Simulation summary

Formula & Case & Functional & Remark & Result \\
\hline
clean TiN(100) surface & inhibitor layer of 1-hexyne (bound by BuCCH → C6H9* + ½ H2), surface cell area 1.78 nm² & rev-vdW-DF2//r2SCAN+rVV10 & r2SCAN+rVV10 missed its lab check on layers' densities and losses; its electronic state is in doubt & reaction energy per added molecule from 3.9 to 4.5 per nm² 0.00 eV; reaction energy per added molecule from 4.5 to 5 per nm² -0.40 eV \\
pristine (111) facet of Cu & ordered monolayer of the thiol C2H6S (R-SH → RS* + ½ H2, R = ethyl) & r2SCAN+rVV10 on rev-vdW-DF2 geometries & not checked against measurements; without the metal adatoms that real thiolates bind; a small difference, which magnifies errors & ΔE$_{rxn}$ per additional molecule for a coverage change from 3.64 to 4.55 nm⁻² (exothermic if negative) -1.4 eV; ΔE$_{rxn}$ per additional molecule for a coverage change from 4.55 to 5.21 nm⁻² (exothermic if negative) -1.4 eV \\
amorphous Al2O3 with 7.2 OH per nm² & inhibitor layer of benzoic acid (bound by PhCOOH + OH* → C7H5O2* + H2O), 1.11 nm² cell & HSE06-D3(BJ)//r2SCAN+rVV10 & r2SCAN+rVV10 missed its lab check on layers' densities and losses; one patch of a glass that a learned potential made; the slab has a lower form & reaction energy per added molecule from 0 to 0.9 per nm² -0.88 eV; reaction energy per added molecule from 0.9 to 1.8 per nm² -1.14 eV; reaction energy per added molecule from 1.8 to 2.7 per nm² -0.58 eV; reaction energy per added molecule from 2.7 to 3.6 per nm² -0.42 eV; reaction energy per added molecule from 3.6 to 4.5 per nm² -0.63 eV; reaction energy per added molecule from 4.5 to 5.4 per nm² 1.03 eV \\
α-cristobalite SiO$_{2}$(101) surface with 4.9 Cl atoms per nm² & inhibitor layer of aniline (bound by aniline + Cl* → C6H6N* + HCl), surface cell area 1.63 nm² & optB88-vdW//r2SCAN+rVV10 & r2SCAN+rVV10 missed its lab check on layers' densities and losses; this layer may not form & reaction energy per added molecule from 0 to 0.6 per nm² -0.01 eV; reaction energy per added molecule from 0.6 to 1.2 per nm² -0.14 eV; reaction energy per added molecule from 1.2 to 1.8 per nm² -0.20 eV; reaction energy per added molecule from 1.8 to 2.5 per nm² -0.21 eV; reaction energy per added molecule from 2.5 to 3.1 per nm² -0.02 eV; reaction energy per added molecule from 3.1 to 3.7 per nm² -0.31 eV \\
bare m-HfO$_{2}$($\bar{1}$11) surface & ordered monolayer of the carboxylic acid C3H6O2 (R-COOH → RCOO* + H*, R = ethyl, H* on a surface anion) & BEEF-vdW on rev-vdW-DF2 geometries & not checked against measurements; a small difference, which magnifies errors & ΔE$_{rxn}$ per additional molecule for a coverage change from 2.29 to 4.58 nm⁻² (exothermic if negative) -1.2 eV \\
bare m-WO$_{3}$(001) surface & ordered monolayer of the carboxylic acid C19H38O2 (R-COOH → RCOO* + H*, R = octadecyl, H* on a surface anion) & r2SCAN+rVV10 on rev-vdW-DF2 geometries & not checked against measurements; a small difference, which magnifies errors; at one density or more, protons moved, so the layer isn't quite the equation's product & ΔE$_{rxn}$ per additional molecule for a coverage change from 1.84 to 3.69 nm⁻² (exothermic if negative) -3.0 eV \\
pristine (110) facet of W & ordered monolayer of the alkyne C20H38 (R-C≡CH → RCC* + ½ H2, R = octadecyl) & optB88-vdW on rev-vdW-DF2 geometries & not checked against measurements; a small difference, which magnifies errors & ΔE$_{rxn}$ per additional molecule for a coverage change from 3.54 to 4.04 nm⁻² (exothermic if negative) -3.9 eV; ΔE$_{rxn}$ per additional molecule for a coverage change from 4.04 to 4.72 nm⁻² (exothermic if negative) -6.3 eV \\
clean TiO$_{2}$ anatase (101) & ordered monolayer of the carboxylic acid C13H10O2 (R-COOH → RCOO* + H*, R = biphenyl-4-yl, H* on a surface anion) & BEEF-vdW on rev-vdW-DF2 geometries & not checked against measurements; a small difference, which magnifies errors; at one density or more, protons moved, so the layer isn't quite the equation's product & ΔE$_{rxn}$ per additional molecule for a coverage change from 2.58 to 3.45 nm⁻² (exothermic if negative) -1.9 eV; ΔE$_{rxn}$ per additional molecule for a coverage change from 3.45 to 5.17 nm⁻² (exothermic if negative) 1.0 eV \\